{"formula": "YNi4As", "sg": "#65", "xc": "r2SCAN", "minimum nickel–arsenic bond distance d_min [angstrom]": 2.41, "minimum yttrium–nickel bond distance d_min [angstrom]": 2.77}
{"formula": "Mg2CrWO6", "sg": "#14", "xc": "r2SCAN+U", "minimum tungsten–oxygen bond distance d_min [angstrom]": 1.93, "minimum chromium–oxygen bond distance d_min [angstrom]": 1.98, "minimum magnesium–oxygen bond distance d_min [angstrom]": 2.03}
{"formula": "Ni3AlO6", "sg": "#164", "xc": "r2SCAN+U", "minimum aluminum–oxygen bond distance d_min [angstrom]": 1.73, "minimum nickel–oxygen bond distance d_min [angstrom]": 1.85}
{"formula": "YMgNi2", "sg": "#38", "xc": "r2SCAN", "Ni–Ni nearest-neighbor distance [angstrom]": 2.31, "minimum magnesium–nickel bond distance d_min [angstrom]": 2.76, "minimum yttrium–nickel bond distance d_min [angstrom]": 2.76}
{"formula": "Cu2NiF5", "sg": "Cmcm", "xc": "r2SCAN+U", "minimum nickel–fluorine bond distance d_min [angstrom]": 1.94, "minimum copper–fluorine bond distance d_min [angstrom]": 1.99}
{"formula": "Pd6GaAl2", "sg": "#136", "xc": "r2SCAN", "minimum palladium–gallium bond distance d_min [angstrom]": 2.51, "minimum palladium–aluminum bond distance d_min [angstrom]": 2.58}
{"formula": "PdPt5Sn2", "sg": "#55", "xc": "r2SCAN", "minimum palladium–tin bond distance d_min [angstrom]": 2.83, "minimum platinum–tin bond distance d_min [angstrom]": 2.83, "Pt–Pt nearest-neighbor distance [angstrom]": 2.84}
{"formula": "RbSn2MoF8", "sg": "#2", "xc": "r2SCAN+U", "minimum molybdenum–fluorine bond distance d_min [angstrom]": 2.05, "minimum tin–fluorine bond distance d_min [angstrom]": 2.16, "minimum rubidium–fluorine bond distance d_min [angstrom]": 2.71}
{"formula": "C12H8CuN8NiO4", "sg": "#15", "xc": "r2SCAN+rVV10", "minimum nickel–nitrogen bond distance d_min [angstrom]": 2.07}
{"formula": "C12H7BrCl2O3S", "sg": "#2", "xc": "r2SCAN+rVV10", "minimum carbon–hydrogen bond distance d_min [angstrom]": 1.08, "C–C nearest-neighbor distance [angstrom]": 1.39, "minimum carbon–oxygen bond distance d_min [angstrom]": 1.39, "minimum oxygen–sulfur bond distance d_min [angstrom]": 1.43, "minimum carbon–chlorine bond distance d_min [angstrom]": 1.73, "minimum carbon–bromine bond distance d_min [angstrom]": 1.89}
{"formula": "Cs3AuF2", "sg": "Pmc21", "xc": "r2SCAN+rVV10", "minimum cesium–fluorine bond distance d_min [angstrom]": 2.84, "minimum cesium–gold bond distance d_min [angstrom]": 3.58}
{"formula": "SrCu3P2", "sg": "#12", "xc": "r2SCAN", "minimum copper–phosphorus bond distance d_min [angstrom]": 2.33, "minimum strontium–phosphorus bond distance d_min [angstrom]": 3.09}
{"formula": "Gd4SiCl6", "sg": "Pbam", "xc": "r2SCAN+rVV10", "minimum gadolinium–silicon bond distance d_min [angstrom]": 2.72, "minimum gadolinium–chlorine bond distance d_min [angstrom]": 2.77}
{"formula": "RuAl2", "sg": "#139", "xc": "r2SCAN", "minimum ruthenium–aluminum bond distance d_min [angstrom]": 2.58}
{"formula": "Cs2NaAcI6", "sg": "#225", "xc": "r2SCAN+rVV10", "minimum sodium–iodine bond distance d_min [angstrom]": 3.06, "minimum actinium–iodine bond distance d_min [angstrom]": 3.21, "minimum cesium–iodine bond distance d_min [angstrom]": 4.43}
{"formula": "C8H16BrCoN4O5", "sg": "#11", "xc": "r2SCAN+rVV10", "minimum hydrogen–oxygen bond distance d_min [angstrom]": 1.00, "minimum hydrogen–carbon bond distance d_min [angstrom]": 1.09, "minimum nitrogen–carbon bond distance d_min [angstrom]": 1.29, "minimum nitrogen–oxygen bond distance d_min [angstrom]": 1.32, "minimum nitrogen–cobalt bond distance d_min [angstrom]": 1.88, "minimum cobalt–bromine bond distance d_min [angstrom]": 2.38}
{"formula": "CsLaMnS3", "sg": "#63", "xc": "r2SCAN+rVV10", "minimum manganese–sulfur bond distance d_min [angstrom]": 2.36, "minimum lanthanum–sulfur bond distance d_min [angstrom]": 2.88, "minimum cesium–sulfur bond distance d_min [angstrom]": 3.57}
{"formula": "Ti3O", "sg": "#149", "xc": "r2SCAN", "minimum titanium–oxygen bond distance d_min [angstrom]": 2.11}
{"formula": "LaAg2SnSi", "sg": "#107", "xc": "r2SCAN", "minimum silver–silicon bond distance d_min [angstrom]": 2.59, "minimum tin–silicon bond distance d_min [angstrom]": 2.59, "minimum lanthanum–silicon bond distance d_min [angstrom]": 3.37}
{"formula": "ZrPt", "sg": "Cmcm", "xc": "r2SCAN", "minimum zirconium–platinum bond distance d_min [angstrom]": 2.77}
{"formula": "Y2Pd4ZnGa3", "sg": "#115", "xc": "r2SCAN", "minimum palladium–gallium bond distance d_min [angstrom]": 2.47, "minimum palladium–zinc bond distance d_min [angstrom]": 2.57, "minimum yttrium–palladium bond distance d_min [angstrom]": 3.08}
{"formula": "La6RuIr", "sg": "#148", "xc": "r2SCAN", "minimum lanthanum–ruthenium bond distance d_min [angstrom]": 2.84, "minimum lanthanum–iridium bond distance d_min [angstrom]": 2.88}
{"formula": "NiSn", "sg": "#191", "xc": "r2SCAN", "minimum nickel–tin bond distance d_min [angstrom]": 2.62}
{"formula": "Mo3Rh2Pt2", "sg": "#2", "xc": "r2SCAN", "minimum molybdenum–rhodium bond distance d_min [angstrom]": 2.68, "Mo–Mo nearest-neighbor distance [angstrom]": 2.70, "minimum molybdenum–platinum bond distance d_min [angstrom]": 2.70}
{"formula": "MnAs2S4", "sg": "#12", "xc": "r2SCAN+rVV10", "minimum arsenic–sulfur bond distance d_min [angstrom]": 2.26, "minimum manganese–sulfur bond distance d_min [angstrom]": 2.54}
{"formula": "Sc3Pd4Al", "sg": "#139", "xc": "r2SCAN", "minimum palladium–aluminum bond distance d_min [angstrom]": 2.77, "minimum scandium–palladium bond distance d_min [angstrom]": 2.77}
{"formula": "Y2NiPt2", "sg": "#71", "xc": "r2SCAN", "minimum nickel–platinum bond distance d_min [angstrom]": 2.56, "minimum yttrium–platinum bond distance d_min [angstrom]": 2.89}
{"formula": "SrRuAl4", "sg": "Pmma", "xc": "r2SCAN", "minimum ruthenium–aluminum bond distance d_min [angstrom]": 2.37, "minimum strontium–ruthenium bond distance d_min [angstrom]": 3.19}
{"formula": "Mg2Ni3Rh", "sg": "#166", "xc": "r2SCAN", "Ni–Ni nearest-neighbor distance [angstrom]": 2.39, "minimum nickel–rhodium bond distance d_min [angstrom]": 2.47, "minimum magnesium–rhodium bond distance d_min [angstrom]": 2.81}
{"formula": "Sc3Au4", "sg": "#139", "xc": "r2SCAN", "minimum scandium–gold bond distance d_min [angstrom]": 2.81, "Au–Au nearest-neighbor distance [angstrom]": 2.82}
{"formula": "Ti4Ni3Rh", "sg": "#166", "xc": "r2SCAN", "minimum titanium–nickel bond distance d_min [angstrom]": 2.52, "minimum titanium–rhodium bond distance d_min [angstrom]": 2.65}
{"formula": "Ca3NiSn4", "sg": "#59", "xc": "r2SCAN", "minimum nickel–tin bond distance d_min [angstrom]": 2.58, "minimum calcium–nickel bond distance d_min [angstrom]": 2.89}